DFT results

Calculations on the (100) surface of TaNb (P21/m) (11.2 Å film) with vdW-DF-C09 yield a density of states within about 0.2 eV of the Fermi energy of 1.258 states/eV per atom. Calculations on As2P2Zn4Zr (P4/mmm) with PBEsol yield a formation energy of -0.27 eV atom⁻¹. With HSE06@PBE, we obtain for the AlAs3Ga2In3P3(10-10) surface (P31m) (slab thickness = 12.3 Å) an ionisation energy of 5.31 eV. With PBE, we obtain for the Al2As4In3Sb(010) surface (Cm) (slab thickness = 6.4 Å) an ionisation energy of 5.04 eV. With PBE, we obtain for neutral v_In in Al3InO6 (R3) (periodic cell with 40 atoms) a total spin magnetic moment of the cell of 3 μB and a highest spin moment of any atom of 0.440 μB. With PBEsol, we obtain for Tl3Br2I (P-6m2) an elastic tensor component C13 of 18.65 GPa, an elastic tensor component C33 of 35.29 GPa, an elastic tensor component C44 of 12.73 GPa, a Poisson's ratio (Voigt–Reuss–Hill average) of 0.368, a polycrystalline P-wave velocity of 2.006 km s⁻¹ and a polycrystalline transverse sound velocity of 0.918 km s⁻¹. With PET-OMAD-S (machine-learned potential), we obtain for AsIn4Sb3 (P-43m) a G_Hill of 20.68 GPa, an E_VRH of 53.52 GPa, a mixing energy relative to InSb and InAs in the F-43m structure of 11.65 meV per atom, a Poisson's ratio (Voigt–Reuss–Hill average) of 0.294, a calculated Vickers hardness (empirical relation) of 3.122 GPa and a polycrystalline P-wave velocity of 3.535 km s⁻¹. With LDA, we obtain for ZrSnSe4 (P2/m) a K0 of 38 GPa. Calculations on zinc-blende GeSn with PBE yield a cell parameter a of 6.216 angstrom, a density of 5.290 g/cm3, a mean nearest-neighbour distance of 2.692 angstrom and a d_min (non-H atoms only) of 2.692 angstrom. Calculations on Al2C2TiV3 (P3m1) with optB88-vdW yield a density of states within about 0.4 eV of the Fermi energy of 0.526 states/eV per atom. With PBEsol, we obtain for neutral H_i in hcp Hf (P6_3/mmc) (36-site supercell, all Δμ = 0 relative to the elemental phases) a defect formation energy of -0.47 eV. With PBE, we obtain for neutral v_Mo (site 1 of 2) in Mo3NbS8 (P-6m2) (36-site supercell, all Δμ = 0 relative to the elemental phases) (remark: doubtful: it includes the strain energy of another functional's geometry) a defect formation energy of 6.73 eV. Calculations on the FeNi(10-10) surface (R-3m) (slab thickness = 4.3 Å) with PBEsol yield a magnetic moment per atom of 1.75 μB per atom. Calculations on GaB5As6 (Cm) with PBE yield a formation energy of 0.05 eV atom⁻¹. Calculations on AsGa4P2Sb (I-4) with LDA yield a K0 of 75 GPa. Calculations on Al2Ni (P-3m1) with PBEsol yield a cell parameter a of 2.782 angstrom and a length of lattice vector c of 6.054 angstrom. With PBEsol, we obtain for the (001) surface of C54 TiSi2 (Fddd) (10.6 Å film) a mean nearest-neighbour distance of 2.509 angstrom, a film thickness t from the outermost nuclear positions of 8.514 angstrom and a shortest interatomic distance d_min of 2.485 angstrom. With PBE, we obtain for neutral Cl_Br in a sheet of BrClN2Ti2 (24-site supercell, all Δμ = 0 relative to the elemental phases) a defect formation energy of -0.42 eV. Calculations on the CoPdSi2(001) surface (P2_1) (slab thickness = 4.6 Å) with revPBE yield a calculated band gap Eg of 0.00 eV. With WC, we obtain for neutral v_C (next to 4 Mo and 2 W) in C2MoW (Pmm2) (periodic cell with 32 atoms) (remark: doubtful) a density of states within about 0.4 eV of the Fermi energy of 0.264 states/eV per atom. Calculations on Ga_Sn in C2SiSn (I-42d) (1 out of 8) with PBE yield a substitutional energy of 0.39 eV. With PBE, we obtain for the As2Ga3InSb2(11-20) surface (P3m1) (slab thickness = 10.7 Å) an ionisation energy of 4.69 eV. Calculations on C substituting for N (site 1 of 2) in Sc2GaN3 (Immm) (1 in 15) with PBEsol yield a calculated maximum gap around the Fermi energy of 0.550 eV and a calculated ε(lowest unoccupied) − ε(highest occupied) of 0.000 eV. With PBEsol, we obtain for the (100) surface of Si2CN4 (Aea2) (11.0 Å film) an EA of 2.90 eV. Calculations on Ag4Br3Cl (Pm-3m) with SevenNet-0 (machine-learned potential) yield a mixing energy relative to AgBr and AgCl in the Fm-3m structure of 0.588 meV per atom. With PBE, we obtain for Ge4MoV (P2_1/m) a formation energy of -0.14 eV atom⁻¹. In experiments on CsH (Fm-3m), the band gap is 4.4 eV (at zero pressure). With HSEsol, we obtain for the (110) surface of CsCl-type CsH (Pm-3m) (13.6 Å film) a calculated direct band gap of 3.410 eV. With vdW-DF2, we obtain for a 2D slab of B2CTe (P3m1) (1 ML) (remark: doubtful: it includes the strain energy of another functional's geometry) a formation energy of 0.90 eV atom⁻¹. Calculations on the cubic double perovskite Ba2O6TaY(110) surface (slab thickness = 6.0 Å) with r2SCAN yield a mean nearest-neighbour distance of 2.111 angstrom, a film thickness t from the outermost nuclear positions of 5.112 angstrom and a shortest interatomic distance d_min of 1.849 angstrom. Calculations on the rock-salt OZn(110) surface (Fm-3m) (slab thickness = 12.1 Å) with rigid-ion Morse (force field) yield an E_surf of 1.94 J m⁻². Calculations on HfMoN2O2 (C2/m) with PBEsol yield a hole effective mass mh* harmonically averaged over directions of 1.802 mₑ. With LDA, we obtain for the MgO2Zn(11-20) surface (R-3m) (slab thickness = 8.9 Å) a mean nearest-neighbour distance of 2.018 angstrom, a film thickness t from the outermost nuclear positions of 7.349 angstrom and a shortest interatomic distance d_min of 1.979 angstrom.